amorphous InGaZnO4 of low density (5.53 g/cm³), Ga atom (bonded to 4 O; 3.95 Å from the defect) at interstitial H (charge -1; as H on metal; nearest metals Zn at 1.8 Å, In at 1.9 Å, Zn at 2.5 Å, Ga at 2.8 Å and In at 3.1 Å) by HSE06 on r2SCAN geometries (remark: such values missed their lab check; a learned potential made the glass; usually not the lowest form at this charge) => NQCC C_Q for Ga-71 -12.4 MHz